According to PBE, a C atom occupying a N lattice site ($\mathrm{C_{N}}$) in a sheet of boron nitride (BN) (11.1% C) has an EA of 4.9 eV.

At the LDA level, the (110) surface of zinc-blende CdSe [F-43m] (4.3 Å film) shows an EA of 4.0 eV. In experiments on CdSe (wurtzite, P63mc), the electron affinity is 4.95 eV (300 K).

According to PBE, the (11$\bar{2}$0) face of rhombohedral CuGaPCl [R3m, no. 160] (5.8 Å film) has an EA of 4.3 eV.

At the rev-vdW-DF2 level, an isolated sheet of rhombohedral bismuth telluride [R$\bar{3}$m, no. 166] (2 layers) shows an EA of 4.7 eV. Experimentally, Bi2Te3 (R-3m) has an electron affinity of 5.2 eV.

At the PBEsol level, the (10$\bar{1}$0) face of trigonal Sc$_2$GaN$_3$ [P$\bar{3}$m1, no. 164] (10.8 Å film) shows an EA of 3.3 eV.

According to HSE06@PBE, the (100) surface of GaAl4As5 [Imm2] (8.0 Å film) has an EA of 3.9 eV.

At the PBE level, the (10-10) surface of ZnTe [P6422] (9.9 Å film) shows an EA of 3.8 eV. In the lab, ZnTe (F-43m) shows an electron affinity of 3.5 eV (approximate value).

According to HSE06@PBE, the (11$\bar{2}$0) face of rhombohedral AlBN$_2$ [R3m, no. 160] (8.6 Å film) has an EA of 2.2 eV.

According to PBE0@PBE, an isolated sheet of monoclinic ordered Sb$_2$Se$_{0.5}$S$_{2.5}$ [Cm, no. 8] (2 layers) (remark: doubtful) has an EA of 4.5 eV.

At the PBE+D3(BJ) level, the (11$\bar{2}$0) face of trigonal Si$_3$C [P3m1, no. 156] (3.4 Å film) shows an EA of 4.6 eV.

At the r2SCAN level, the (11$\bar{2}$0) face of rhombohedral GaBSb$_2$ [R3m, no. 160] (8.0 Å film) shows an EA of 4.3 eV.

At the HSE06@PBE level, a (110) film of InP (about 8 Å thick) shows an EA of 3.8 eV.

At the WC level, an isolated sheet of Ge$_4$H (with F for the outermost H) shows an EA of 6.7 eV.

According to HSE06@PBE, the (010) face of orthorhombic ordered PbS$_{0.8}$Se$_{0.2}$ [Immm, no. 71] (8.9 Å film) has an EA of 3.3 eV.

According to PBE0@PBE, the (11-20) surface of CaGaGeH [P3m1] (10.4 Å film) has an EA of 3.1 eV.

At the PBE level, the (10$\bar{1}$0) face of hexagonal silicon carbide (SiC) [P6$_3$/mmc, no. 194] (4.9 Å film) shows an EA of 5.7 eV. Experiment gives SiC (6H, P63mc) an electron affinity of 3.3 eV.

At the r2SCAN level, the (11$\bar{2}$0) face of hexagonal NaSnP [P6$_3$mc, no. 186] (9.8 Å film) shows an EA of 3.5 eV.

At the HSEsol level, the (11$\bar{2}$0) face of rhombohedral CsKPtCl$_3$Br$_3$ [R3m, no. 160] (7.5 Å film) shows an EA of 4.5 eV.

According to PBE, the (11$\bar{2}$0) face of trigonal ordered Cd$_{0.5}$Zn$_{0.5}$Se [P3m1, no. 156] (6.2 Å film) has an EA of 3.9 eV.

At the PBEsol level, the (11$\bar{2}$0) face of trigonal ordered In$_{0.5}$Ga$_{0.5}$As [P3m1, no. 156] (8.3 Å film) shows an EA of 3.9 eV.

According to HSE06@PBE, the (100) face of anatase-type zirconium dioxide (6.0 Å film) has an EA of 2.2 eV. In experiments on ZrO2 (phase not stated), the electron affinity is 2.07 eV.

According to PBE, the (11$\bar{2}$0) face of trigonal In$_3$PAs$_2$ [P3m1, no. 156] (4.3 Å film) has an EA of 3.4 eV.

According to PBEsol, the (010) face of monoclinic RbAgHfTe$_3$ [P2$_1$/m, no. 11] (8.3 Å film) has an EA of 3.5 eV.

At the PBE level, the (010) surface of cotunnite (PbCl2) [Pnma] (6.7 Å film) shows an EA of 4.5 eV.

At the r2SCAN level, the (100) surface of Al5PAs4 [Imm2] (8.0 Å film) shows an EA of 4.2 eV.

According to PBE+D3(BJ), an isolated sheet of InAlGaSe$_2$S (remark: doubtful) has an EA of 3.8 eV.

According to PBE, the (101) face of tetragonal ordered Sr$_{0.5}$Ba$_{0.5}$H$_2$ [P4/mmm, no. 123] (10.6 Å film) has an EA of 2.6 eV.

At the HSE06@PBE level, the (11$\bar{2}$0) face of rhombohedral germanium telluride (8.3 Å film) shows an EA of 3.9 eV. Experimentally, GeTe (R3m) has an electron affinity of 4.2 eV (2e+20 carriers per cm³, from Al-Al2O3-GeTe junction, tunnelling).

According to PBEsol, the (11$\bar{2}$0) face of hexagonal lithium zinc antimonide (LiZnSb) [P6$_3$mc, no. 186] (4.3 Å film) has an EA of 3.3 eV.

According to HSE06@PBE, the (10-10) surface of CsRbCl2 [P-3m1] (8.0 Å film) has an EA of 1.5 eV.

At the r2SCAN+rVV10 level, an isolated sheet of SnPbO$_2$ shows an EA of 2.0 eV.

According to PBEsol, the (100) face of orthorhombic BaFe$_2$OS$_2$ [Pmmn, no. 59] (5.8 Å film) has an EA of 3.6 eV.